Computed values

Compound & Space group & Case & Method & Result \\
\hline
L12 titanium trialuminide & - & 300 K & r2SCAN & phonon frequency below which 50% of the heat is carried 191 cm^-1; phonon frequency below which 90% of the heat is carried 287 cm^-1 \\
HfGeO4 & I41/amd & at 600 K & r2SCAN & median MFP of heat-carrying phonons 21 nm; median v_g of heat-carrying phonons 3.2 km s⁻¹; median lifetime of heat-carrying phonons 5.9 ps \\